Simulation summary

At the r²SCAN level, a freestanding 1.88 nm (110) film of PtAl₂ (Fm3̄m, no. 225) (conduction along [11̄0] at 300 K, 9 atomic planes thick) (remark: not checked against measurements) shows a ballistic conductance per width (Fermi level shifted by -0.2 eV) of 16.5 G₀/nm, a ballistic conductance per width (Fermi level shifted by -0.1 eV) of 16.2 G₀/nm, a ballistic conductance per width (Fermi level shifted by +0.1 eV) of 15.9 G₀/nm and a ballistic conductance per width (Fermi level shifted by +0.2 eV) of 17.3 G₀/nm.

According to RPBE on rescaled r2SCAN geometries, a freestanding 0.76 nm (101̄0) film of Ni₂Al₃ (P3̄m1, no. 164) (7 atomic layers, Al-terminated on both sides, T = 300 K, transport along [12̄10]) (remark: not checked against measurements) has a ballistic conductance per width of 4.50 G₀/nm, a ballistic conductance per cross-sectional area of 0.450 ×10¹⁵ S/m², a ratio to the bulk's ballistic conductance per area of 0.781 and a ratio to the bulk's conductivity (at the same constant relaxation time) of 0.614.

According to PBEsol + non-self-consistent spin-orbit coupling on rescaled r2SCAN geometries, a freestanding 3.03 nm (101̄0) film of WC (P6̄m2, no. 187) ([0001] transport at 300 K, 24 atomic planes, top and bottom surfaces differ, upper one terminated by C) (remark: not checked against measurements; functionals differ widely on its moments) has a ballistic conductance per width of 14.7 G₀/nm, a ballistic conductance per cross-sectional area of 0.378 ×10¹⁵ S/m², a ratio to the bulk's ballistic conductance per area of 1.58 and a ratio to the bulk's conductivity (at the same constant relaxation time) of 1.32.

According to PBEsol, a freestanding 1.19 nm (0001) film of Co (P6₃/mmc, no. 194) (slab of 6 atomic layers, ordered Cl adlayer (9.6 atoms/nm²) on the top surface, 300 K, transport along [112̄0]) (remark: not checked against measurements; the adsorbed atoms are so close that they probably repel and overlap) has a ballistic conductance per width of 14.8 G₀/nm, a ballistic conductance per cross-sectional area of 0.963 ×10¹⁵ S/m², a ratio to the bulk's ballistic conductance per area of 0.863, a ratio to the bulk's conductivity (at the same constant relaxation time) of 0.757 and a share of the ballistic conductance in the majority spin channel of 43 %.